DFT results

LiInF4 (Pbcn) | PBEsol | formation energy -2.68 eV/atom
SrCuNiAs2 (I-4m2) | LDA (remark: doubtful: it includes the strain energy of another functional's geometry) | formation energy -0.64 eV/atom
BaLa2Cl8 (C2/m) | PBEsol | formation energy -2.49 eV/atom
NaLiSe (F-43m) | SevenNet-l3i5 (machine-learned potential) | formation energy -1.12 eV/atom
ZnCd3Te4 (P-43m) | PBE | formation energy -0.46 eV/atom
B2 TiZn (Pm-3m) | rSCAN (remark: doubtful: it includes the strain energy of another functional's geometry) | formation energy -0.22 eV/atom
Sc4PdPtCd2Zn4 (Cm) | PBE+rVV10L (remark: doubtful: it includes the strain energy of another functional's geometry) | formation energy -0.47 eV/atom
ordered YCI0.5Br0.5 (Cm), ultrathin sheet, 1 layer | LDA (remark: doubtful: it includes the strain energy of another functional's geometry) | formation energy -1.18 eV/atom
ordered NiGe0.5Si0.5 (P21/m) | PET-OMat-S (machine-learned potential) | formation energy -0.38 eV/atom
Li18Si3Ge5 (P3m1) | r²SCAN (remark: doubtful: it includes the strain energy of another functional's geometry) | formation energy -0.33 eV/atom
PbSiCTe (R3m) | rVV10 | formation energy 0.61 eV/atom
Li2CaSi (P4/mmm) | PW91 (remark: doubtful: it includes the strain energy of another functional's geometry) | formation energy -0.01 eV/atom
Bi2OSe2 (P4/nmm) | r²SCAN (remark: doubtful: it includes the strain energy of another functional's geometry) | formation energy -0.73 eV/atom
Pd3Pt5 (I4/mmm) | PET-OMat-S (machine-learned potential) | formation energy -0.04 eV/atom
Ti2PtNiSi2 (Pmc21) | PBE | formation energy -0.94 eV/atom
C11b Ti2Pd | PET-OMAD-S (machine-learned potential) | formation energy -0.47 eV/atom